compound & space group & case & theory & remark & result \\
\hline
La₃CaAu & Pm3̄m & - & DFT (PBEsol) & - & D(E) averaged from about 0.2 eV below to about 0.2 eV above EF 2.539 states/eV per atom; modulus of rigidity (Hill average) 4.36 GPa; VRH Young's modulus 12.60 GPa; elastic stiffness coefficient c11 54.43 GPa; elastic stiffness coefficient c12 30.64 GPa; elastic stiffness coefficient c44 1.88 GPa \\
CuHf₃N₄ & Pm3̄m & - & AM05 & - & D(E) averaged from about 0.2 eV below to about 0.2 eV above EF 0.286 states/eV per atom \\
Co₂SnSi₂ & P3̄m1 & at the lattice parameters of Co₂AlSi₂ & DFT-LDA & - & D(E) averaged from about 0.2 eV below to about 0.2 eV above EF 0.345 states/eV per atom \\
Sc₃As₂S & P3̄m1 & - & HSE06 hybrid DFT & - & D(E) averaged from about 0.2 eV below to about 0.2 eV above EF 0.245 states/eV per atom; modulus of rigidity (Hill average) 65.46 GPa; VRH Young's modulus 159.7 GPa; elastic stiffness coefficient c11 177.9 GPa; elastic stiffness coefficient c12 47.93 GPa; elastic stiffness coefficient c13 59.75 GPa \\
LiO₈ & C2 & - & HSEsol & doubtful: the k-mesh, or the interpolation on it, may be too coarse & D(E) averaged from about 0.2 eV below to about 0.2 eV above EF 0.199 states/eV per atom \\
ZrZnGa2 & P4/mmm & - & DFT (PBEsol) & - & D(E) averaged from about 0.2 eV below to about 0.2 eV above EF 0.258 states/eV per atom; average band velocity magnitude at EF 8.495 10⁵ m/s; modulus of rigidity (Hill average) 72.15 GPa; VRH Young's modulus 178.7 GPa; elastic stiffness coefficient c11 201.9 GPa; elastic stiffness coefficient c12 67.16 GPa \\
Nb₂MoZn & P4/mmm & under uniaxial strain of -2.25% in the [110] direction & DFT (PBEsol) & - & D(E) averaged from about 0.2 eV below to about 0.2 eV above EF 0.485 states/eV per atom; E_strain 5.482 meV per atom; applied uniaxial stress (σ > 0 for tension) -5.015 GPa \\
YNi4Si & Cmmm & - & DFT (PBEsol) & - & D(E) averaged from about 0.2 eV below to about 0.2 eV above EF 0.606 states/eV per atom \\
TiPtGe & P63mc & - & SOGGA & - & D(E) averaged from about 0.2 eV below to about 0.2 eV above EF 0.342 states/eV per atom \\
VMnIrNi & Pmmm & under uniaxial strain of -1% in the [100] direction & r2SCAN+rVV10 & doubtful & D(E) averaged from about 0.2 eV below to about 0.2 eV above EF 0.790 states/eV per atom; average band velocity magnitude at EF 3.252 10⁵ m/s; DOS spin polarization near EF -33.01 %; maximum local spin moment 3.343 μ_B; E_strain 0.605 meV per atom; applied uniaxial stress (σ > 0 for tension) -1.550 GPa \\
WRuNi2 & I-4m2 & - & HSE06 hybrid DFT & - & D(E) averaged from about 0.2 eV below to about 0.2 eV above EF 0.476 states/eV per atom; average band velocity magnitude at EF 4.868 10⁵ m/s \\
Hf₂CuPd & Fm3̄m & - & mTASK & - & D(E) averaged from about 0.2 eV below to about 0.2 eV above EF 0.837 states/eV per atom; average band velocity magnitude at EF 4.413 10⁵ m/s \\
WRuCoIr & Pmmm & - & DFT (PBEsol) & - & D(E) averaged from about 0.2 eV below to about 0.2 eV above EF 0.514 states/eV per atom; average band velocity magnitude at EF 4.785 10⁵ m/s; modulus of rigidity (Hill average) 205.8 GPa; VRH Young's modulus 514.5 GPa; Poisson's ratio (Voigt–Reuss–Hill average) 0.250; polycrystalline P-wave velocity 6.053 km/s \\
ScCu₅ & F4̄3m & - & DFT-LDA & - & D(E) averaged from about 0.2 eV below to about 0.2 eV above EF 0.569 states/eV per atom \\
GaB₂NSb₂ & P3m1 & at the lattice parameters of GaB₂NAs₂ & TASK & - & D(E) averaged from about 0.2 eV below to about 0.2 eV above EF 0.046 states/eV per atom \\
L12 AuNi₃ & - & - & HISS & - & D(E) averaged from about 0.2 eV below to about 0.2 eV above EF 0.670 states/eV per atom; DOS spin polarization near EF -62.04 %; modulus of rigidity (Hill average) 150.7 GPa; VRH Young's modulus 342.9 GPa; elastic stiffness coefficient c11 349.1 GPa; elastic stiffness coefficient c12 61.93 GPa \\